| compound | symmetry | case | theory | remark | surface energy per unit area [J/m^2] |
|---|---|---|---|---|---|
| SrMg2Rh2 | P4/mbm | (100) surface, 11.6 Å film | WC | doubtful: it includes the strain energy of another functional's geometry | 1.4 |
| TiVN | P3m1 | (11-20) surface plane, 5.8 Å thick | PET-OMat-S (machine-learned potential) | - | 2.7 |
| In4GaPAs4 | Cm | (010) surface, 8.4 Å film | HISS | doubtful: it includes the strain energy of another functional's geometry | 0.6 |
| BaAlGeF | P4/nmm | (101) surface plane, 7.7 Å thick | r2SCAN+SOC | doubtful: it includes the strain energy of another functional's geometry | 0.7 |
| Li2ZnSi | P63/mmc | (0001) surface plane, 4.1 Å thick | PET-MAD-S 1.6 (machine-learned potential) | - | 0.4 |
| Ba2NiP | R3m | (11-20) surface plane, 6.1 Å thick | PBEsol | - | 0.5 |
| Ca2SnSe4 | Pbam | (010) surface plane, 5.8 Å thick | HSE06 | - | 0.6 |
| MgSi2O5 | Cmcm | (001) surface plane, 9.6 Å thick | MS0 | doubtful: it includes the strain energy of another functional's geometry | 0.9 |
| TiTa5W6 | Immm | (001) surface plane, 20.3 Å thick | PBEsol | - | 3.1 |
| MgZn2O3 | Pmn21 | (100) surface plane, 9.7 Å thick | r2SCAN | - | 1.3 |
| PuRu2Si2 | I4/mmm | (100) surface plane, 4.1 Å thick | PET-OMat-S (machine-learned potential) | - | 2.2 |
| In6Al7 | R-3m | (10-11) surface, 14.3 Å film | HISS | doubtful: it includes the strain energy of another functional's geometry | 0.7 |
| Na3Bi | P-3c1 | (0001) surface plane, 14.4 Å thick | r2SCAN | - | 0.3 |
| Ti5Ru4Rh | P4/mmm | (110) surface, 8.6 Å film | r2SCAN | - | 2.6 |
| CaNi2Ga | P63/mmc | (10-10) surface plane, 10.6 Å thick | r2SCAN | - | 1.7 |
| Y5TiN6 | C2/m | (010) surface, 10.1 Å film | PBEsol | - | 2.0 |
| HfTiCu | I4mm | (110) surface plane, 6.4 Å thick | HSE06 | doubtful: it includes the strain energy of another functional's geometry | 2.1 |
| SrLaCu2Sb2 | P-3m1 | (11-20) surface plane, 4.4 Å thick | HSE06 | doubtful: it includes the strain energy of another functional's geometry | 0.9 |
| Sc2CuSe | Cmcm | (010) surface plane, 10.5 Å thick | HSE06 | doubtful: it includes the strain energy of another functional's geometry | 0.3 |
| Zr2CuGe4 | Cmcm | (001) surface, 9.4 Å film | r2SCAN | - | 1.6 |
| Ag2BiSbSe4 | Imma | (110) surface plane, 11.4 Å thick | r2SCAN | - | 0.3 |
| BaSrCdPBi | Cmc21 | (010) surface plane, 17.0 Å thick | HISS | doubtful: it includes the strain energy of another functional's geometry | 0.8 |
| Ag3Zn3In | P63/m | (0001) surface, 11.6 Å film | PBEsol | - | 0.8 |
| Ta6WMo5 | Immm | (001) surface plane, 6.8 Å thick | HSE06 | doubtful: it includes the strain energy of another functional's geometry | 3.1 |
| CuSn4 | P4/nbm | (101) surface, 4.3 Å film | PBEsol | - | 0.5 |
| La3Pd2Ag | R-3c | (11-20) surface plane, 11.5 Å thick | PBEsol | - | 0.9 |
| BaCu2P2 | P4/nmm | (100) surface plane, 8.5 Å thick | PBEsol+D3(BJ) | doubtful: it includes the strain energy of another functional's geometry | 1.4 |
| Ag4In5 | C2/m | (100) surface plane, 15.0 Å thick | LDA | doubtful: it includes the strain energy of another functional's geometry | 0.8 |
| Sc4RhCu2Ga | R-3m | (10-10) surface plane, 5.3 Å thick | PBEsol | - | 1.6 |
| SrMgSe2 | R-3m | (11-20) surface plane, 10.3 Å thick | PET-MAD-S 1.6 (machine-learned potential) | - | 0.8 |
| Co5Pd | P4/mmm | (110) surface plane, 3.6 Å thick | r2SCAN | doubtful: it includes the strain energy of another functional's geometry | 2.2 |
| VCr2Mn3 | P4/mmm | (101) surface plane, 8.0 Å thick | r2SCAN+rVV10 | - | 4.0 |